Computed values

formula & space group & method & remark & ΔH$_{mix}$ relative to GaAl$_{2}$BN$_{4}$ (Aem2) and GaSc$_{2}$BN$_{4}$ (Aem2) [meV per atom] \\
\hline
Ga$_{2}$Sc$_{3}$AlB$_{2}$N$_{8}$ & C2 & rev-vdW-DF2 & doubtful: it includes the strain energy of another functional's geometry & 102.9 \\